Simulation summary

LDA predicts that 3R-indium(II) selenide (uniaxial strain ∥ [0001]: -3%, transverse dimensions constant) has a min. optical phonon freq. at Γ (imag. as negative) of 40.53 cm⁻¹.

PET-OMat-S+D3(BJ) (machine-learned potential) predicts that AgInCl4 (R-3m, No. 166) has a min. optical phonon freq. at Γ (imag. as negative) of -99.28 cm⁻¹.

PBE+D3(BJ)+SOC predicts that trigonal tellurium (P3_121, No. 152) has a min. optical phonon freq. at Γ (imag. as negative) of 80.86 cm⁻¹.

rev-vdW-DF2 gives CdI2-type hafnium(IV) selenide a min. optical phonon freq. at Γ (imag. as negative) of 94.63 cm⁻¹.

PET-MAD-S 1.6 (machine-learned potential) gives In3PSb2 (I-4m2, No. 119) a min. optical phonon freq. at Γ (imag. as negative) of 42.92 cm⁻¹.

PBEsol predicts that InGaAl2N4 (Pm, No. 6) has a min. optical phonon freq. at Γ (imag. as negative) of 114.7 cm⁻¹, an orientationally averaged electronic relative permittivity ε_r,∞ of 5.651 and an orientationally averaged refractive index in the long-wavelength limit of 2.377.

SevenNet-0 (machine-learned potential) gives SrCo2ZrO6 (P4/mmm, No. 123) a min. optical phonon freq. at Γ (imag. as negative) of -219.3 cm⁻¹.

PBE gives hafnium zirconate (HfZrO4) (I-4m2, No. 119) a min. optical phonon freq. at Γ (imag. as negative) of 127.2 cm⁻¹, an orientationally averaged electronic relative permittivity ε_r,∞ of 4.258, an orientationally averaged refractive index in the long-wavelength limit of 2.063 and a birefringence (n_e − n_o) of -0.034.